We ran DFT-LDA on a neutral Lu vacancy in KLuO2 in P63/mmc (32-atom cell, from the pure elements) (remark: doubtful: it includes the strain energy of another functional's geometry) and found that its formation enthalpy is 13.10 eV.